Simulation summary

Compound & Case & Functional & Remark & Initial-state O 1s core-level binding energy shift relative to the O average in the defect-free film [eV] & Defect-induced initial-state shift in the O 1s binding energy of the same atom [eV] \\
\hline
a-InGaZnO$_{4}$ (low density, 5.53 g/cc) & O atom (bonded to 1 Ga and 2 Zn; 3.01 Å from the defect) at an O vacancy holding two H (charge 0; as two H on metals; the missing O was bonded to 1 Ga and 2 Zn; nearest metals Zn at 1.7 Å, Ga at 2.2 Å, Zn at 2.6 Å, Zn at 3.3 Å and Ga at 3.7 Å) & DFT (r2SCAN) & not checked against measurements; a learned potential made the glass; includes a lasting rearrangement of the glass; with the core hole its sign may differ & -0.61 & -0.47 \\